Computed values

When rutile TiO2 with 4 Ti replaced by Mg and 8 by Ta in a supercell of 12 formula units (stress-free P42/mnm cell, most stable ordering found, in the frame of the ideal rutile cell with a ≤ b) is calculated with LDA (remark: the same calculation in r2SCAN+rVV10 missed its lab check; undoped rutile TiO2 comes out much too soft), the soft-mode frequency ω_s in the a direction is 219 cm-1, the soft-mode frequency along the b axis is 219 cm-1, the ω_soft (E ∥ c) is 297 cm-1, the soft-mode fraction of the ionic dielectric tensor component ε_ion,aa is 0.74, the b-axis soft-mode contribution normalized to the b-axis ionic dielectric constant is 0.74 and the ratio of the soft-mode dielectric strength to the ionic permittivity along c is 0.91.
When anatase TiO2 co-doped with 1 Lu and 1 Ta on Ti sites per 8 formula units (most stable configuration found, fully relaxed cell, P2 symmetry, ideal anatase axes with a ≤ b) is calculated with r2SCAN+rVV10 (remark: this method missed its lab check; functionals disagree on whether it's polar; the cell is polar, so this may be a frozen ferroelectric's response; its symmetry isn't settled), the soft-mode frequency ω_s in the a direction is 93 cm-1, the soft-mode frequency along the b axis is 93 cm-1, the ω_soft (E ∥ c) is 93 cm-1, the soft-mode fraction of the ionic dielectric tensor component ε_ion,aa is 0.16, the b-axis soft-mode contribution normalized to the b-axis ionic dielectric constant is 0.16 and the ratio of the soft-mode dielectric strength to the ionic permittivity along c is 0.15.